Calculated properties

Within HISS, CV2 (P-3m1) is found to have a min. optical phonon freq. at Γ (imag. as negative) of 153.9 1/cm.

Within DFT (r2SCAN), Sr2SeH2 (P-3m1) is found to have an average volume per atom of 22.6 Å³ per atom.

ordered Ga0.5Al0.5BSb2 (Pmm2) (under biaxial strain of +3% in the (001) plane) was studied in PBE0+SOC, where its average volume per atom equals 24.0 Å³ per atom.

Within PBE0, MgCdHg2Se4 (I-42m) (+0.8% uniaxial strain along [100]) (remark: without LO-TO splitting) is found to have a highest optical phonon frequency at Γ of 271 1/cm.

Within DFT (PBEsol), YLaRbKS4 (P2/m) is found to have a direction-averaged optical dielectric constant of 4.915 and a polarization-averaged long-wavelength refractive index of 2.217.

K3NaS4O10 (Pm) was studied in DFT (PBEsol), where its K–neighbour distance averaged over the 7 closest atoms equals 2.813 Å and its Na–neighbour distance averaged over the 7 closest atoms equals 2.638 Å.

Within DFT (PBEsol), AgAlSnTe4 (I-4) is found to have a C13 of 24.37 GPa, a C33 of 43.06 GPa, a C44 of 22.42 GPa, an isotropic Poisson ratio (VRH) of 0.276, a polycrystalline longitudinal sound velocity of 2.930 km s⁻¹ and a v_t (polycrystal) of 1.631 km s⁻¹.

Within DFT (r2SCAN), CsBrF6 (cesium hexafluorobromate) (R-3m) is found to have a static ε_r of 6.1.

YLa3O4Br2I2 (I4mm) was studied in rVV10, where its bulk modulus K equals 38 GPa.

AgHg2GaTe4 (I-42m) (+1.2% biaxial strain in the (001) plane) was studied in r2SCAN+D3(BJ)-ATM+SOC, where its calculated bandgap equals 0.00 eV.

NbO (niobium monoxide) (Pm-3m) (uniaxial [111] strain of -0.5%) was studied in WC, where its calculated bandgap equals 0.00 eV. Experiment gives unstrained NbO (NaCl type, Pm-3m) a band gap of 0 eV (a metal, no gap).

Ga3In3SSe5 (Cm) (under biaxial strain of +1% in the (001) plane) was studied in HSE06+D3(BJ), where its average volume per atom equals 25.9 Å³ per atom.

VW3CN (Imm2) (under biaxial strain of +3% in the (010) plane) was studied in HSE12s, where its calculated bandgap equals 0.00 eV.

ordered In0.6Al0.4P (I-4m2) (under biaxial strain of +2% in the (001) plane, other dimensions fixed) was studied in PET-OMat-S (machine-learned potential), where its strain energy E_s equals 8.680 meV atom⁻¹ and its direction-averaged in-plane stress σ_ip (positive for tension) equals 2.766 GPa.

Within DFT (r2SCAN), BaHfPb2O6 (P4mm) is found to have an average volume per atom of 15.0 Å³ per atom.

AlB2-type titanium diboride (P6/mmm) (uniaxial [11-20] strain of -2.25%) was studied in hybrid DFT (HSE06), where its min. optical phonon freq. at Γ (imag. as negative) equals 533.4 1/cm.

Within hybrid DFT (HSE06), Sc2SrSe4 (Fd-3m) is found to have a calculated minimum direct band gap of 2.697 eV.

HfLiNaF6 (P312) was studied in DFT (r2SCAN) (remark: without LO-TO splitting), where its highest optical phonon frequency at Γ equals 588 1/cm.

MoV2Ti (F-43m) was studied in RPA@r2SCAN, where its ΔH_f equals 0.01 eV per atom.

ordered ZrPtGe0.5Si0.5 (R3m) was studied in DFT (PBEsol), where its C13 equals 110.7 GPa, its C33 equals 269.0 GPa, its C44 equals 60.51 GPa, its isotropic Poisson ratio (VRH) equals 0.321, its polycrystalline longitudinal sound velocity equals 5.057 km s⁻¹ and its v_t (polycrystal) equals 2.595 km s⁻¹.

BaCdLa2O5 (Immm) was studied in OFR2, where its effective mass of electrons equals 0.81 mₑ.

Within DFT (r2SCAN), CdAg2GeSe2Te2 (Fmm2) is found to have a ΔH_f of -0.27 eV per atom.

As4Se3 (R-3m) (at 1.5 GPa) was studied in r2SCAN+D3(BJ) (remark: without LO-TO splitting), where its highest optical phonon frequency at Γ equals 282 1/cm.

ilmenite nickel titanate (uniaxial [1-100] strain of +4.5%) was studied in DFT (r2SCAN) (remark: not the ground state), where its largest local magnetic moment (spin contribution) equals 1.658 μB, its strain energy E_s equals 14.78 meV atom⁻¹ and its σ_uniaxial (tensile > 0) equals 10.52 GPa. Measurements on unstrained NiTiO3 (R-3) find an ordered moment of 2.3 μB (for Ni, neutron diffraction).

Within DFT (r2SCAN), Zn2MgO3 (I4/mmm) (under biaxial strain of +0.8% in the (001) plane) is found to have a strain energy E_s of 0.983 meV atom⁻¹ and a direction-averaged in-plane stress σ_ip (positive for tension) of 2.083 GPa.

Within rev-vdW-DF2, NbPt2Ag (P4/mmm) (remark: doubtful: it includes the strain energy of another functional's geometry) is found to have a ΔH_f of -0.33 eV per atom.

Within PET-OMat-S (machine-learned potential), AuPt2Sc3 (P4/mmm) is found to have a min. optical phonon freq. at Γ (imag. as negative) of 49.26 1/cm.

BTaO4 (I41/amd) was studied in PET-OMAD-S (machine-learned potential) (remark: without LO-TO splitting), where its highest optical phonon frequency at Γ equals 975 1/cm.

Within HISS, Ti6Al2C (P4/mmm) (on the lattice of Ti6Ga2C) is found to have a density of electronic states g(E) within roughly 0.2 eV on either side of the Fermi level of 0.556 states/eV per atom.

CuScSe2 (P-3m1) was studied in DFT (PBEsol), where its min. optical phonon freq. at Γ (imag. as negative) equals 63.20 1/cm.

ZrSnTe4 (P2/m) was studied in rev-vdW-DF2, where its min. optical phonon freq. at Γ (imag. as negative) equals 26.45 1/cm.

Within r2SCAN+D3(BJ), ordered Hf0.25Ti0.75S0.75Se1.25 (P3m1) is found to have a ΔH_f of -1.47 eV per atom.